Computed values

According to HSE06-D3(BJ)//r2SCAN+rVV10, TiCl4 adsorbed on OH-terminated amorphous Al<sub>2</sub>O<sub>3</sub> (7.2 OH nm⁻²) (1.11 nm² cell) (remark: not checked against measurements; one patch of a glass that a learned potential made; the slab has a lower form) has an adsorption energy of the intact molecule, negative when bound of -1.75 eV.